Q: What does PBEsol give for Be3HgS2Se2 (Pmm2) (-1.6% biaxial strain parallel to (001))?
A: The theoretical smallest direct gap is 1.437 eV.

Task: estimate the MN12-SX result for AlNbO4 (aluminum orthoniobate) (C2/c).
Answer: theoretical smallest direct gap 4.864 eV

Q: What does HSE06 give for TaNbCo2Si2 (P-4m2) (-0.75% biaxial strain in the (001) plane) (remark: doubtful: the step to a band edge, which was taken from another method's bands, may not hold here)?
A: The theoretical smallest direct gap is 2.027 eV.

Q: What does PBEsol+SOC give for CaBa2S3 (Immm)?
A: The theoretical smallest direct gap is 2.139 eV.

Q: What does r2SCANh give for LaCuSnS3 (P21/m) (+2% biaxial strain in the (001) plane, other dimensions held)?
A: The theoretical smallest direct gap is 2.348 eV.

Q: What does HSE06 give for AlGa2InP4 (P-4m2)?
A: The theoretical smallest direct gap is 2.178 eV.

Task: estimate the HSE06+D3 result for HfSeH2 (R-3m) (-3% biaxial (0001) strain at constant perpendicular cell length).
Answer: theoretical smallest direct gap 1.540 eV, energy relative to the unstrained cell 20.74 meV/atom and mean in-plane stress, positive in tension -9.236 GPa

Task: estimate the HSE06 result for BeCd3S4 (I-42m).
Answer: theoretical smallest direct gap 2.737 eV